Simulation summary

orthorhombic Tm2BeSi3 (space group Fmmm, No. 69) / r²SCAN / V/N: 17.1 Å³ per atom
hexagonal BaSr2Cu3O6 (space group P6/mmm, No. 191), double counting: fixed, kelvin: 600 / r²SCAN+DMFT at 600 K with a fixed double counting, paramagnetic / charge gap of the paramagnetic DMFT solution: 0.0 eV / largest long-lived local moment of the paramagnet along a single axis from dynamical mean-field theory: 0.17 μB / largest DMFT instantaneous on-site magnetic moment (z component): 0.75 μB
Cu3NbO4 (space group P63) / r²SCAN / theoretical minimum direct band gap: 1.96 eV
tetragonal CsCrAs (space group P4/nmm, No. 129) / r²SCAN / largest local moment: 3.39 μB / magnetic polarization J: 0.00 T / magnitude of the spin polarization at the Fermi level: 0.00 % / energy of the lowest non-ferromagnetic order relative to the ferromagnetic state: -5 meV per magnetic atom
CaTiVCoCu (space group Cmcm) / r²SCAN / largest local moment: 1.62 μB / magnetic polarization J: 0.15 T / magnitude of the spin polarization at the Fermi level: 12 %
rhombohedral ordered Ba0.4Ca0.6O (space group R-3m, No. 166) / r²SCAN / mass density: 4.77 g/cm3 / E_compound − E_competing phases: 95 meV/atom / cohesive energy: 5.39 eV/atom
orthorhombic CoRhAs (space group Pnma, No. 62), (100) facet / r²SCAN / vacuum work function: 4.53 eV
tetragonal ZnGa2GeP4 (space group I-4, No. 82), start: r²SCAN / GW (G0W0@r²SCAN) / theoretical energy band gap: 1.80 eV
monoclinic Sr3IrO5 (space group C2/c, No. 15) / r²SCAN / mass density: 6.70 g/cm3 / E_compound − E_competing phases: 30 meV/atom / cohesive energy: 5.32 eV/atom
tetragonal SrSeS2 (space group P-421m, No. 113) / r²SCAN+rVV10 / shear modulus: 30 GPa / elastic modulus (E): 74 GPa
cubic LiPd7 (space group Fm-3m, No. 225) / r²SCAN / V/N: 14.6 Å³ per atom
CrMoO3 (space group R3c) / r²SCAN / theoretical minimum direct band gap: 1.58 eV
rhombohedral ordered KCrTe1.75Se0.25 (space group R3m, No. 160) / r²SCAN+rVV10 / mass density: 4.90 g/cm3 / E_compound − E_competing phases: 13 meV/atom / cohesive energy: 3.27 eV/atom
monoclinic ZnPd2SiO5 (space group Cc, No. 9) / the learned potential PET-MAD, at its own relaxed structure and not DFT's / volume V after geometry optimisation with a machine-learned force field: 11.58 Å³ per atom / E_f (MLIP energies, MLIP-relaxed geometries): -1.426 eV/atom / energy relative to competing phases from a machine-learning potential at its own optimized geometries: 221 meV/atom
cubic Cu3Ti2Os2O12 (space group Pn-3, No. 201) / r²SCAN+U / energy lowering from the most stable collinear to a non-collinear spin structure: 0.0 meV per magnetic atom / energy gain of noncollinear order at fixed geometry: 0.0 meV per magnetic atom / noncoplanar energy gain ΔE vs. the lowest collinear or coplanar spin arrangement: 0.0 meV per magnetic atom / energy gain ΔE of the lowest spin order identified, collinear or noncollinear, vs. the candidate's own order: 0.0 meV per magnetic atom / net magnetic moment per magnetic atom with unconstrained spin directions: 0.60 μB / μ₀M (noncollinearity allowed): 0.17 T
monoclinic FeScRuO5 (space group C2/m, No. 12) / r²SCAN+U / V/N: 11.2 Å³ per atom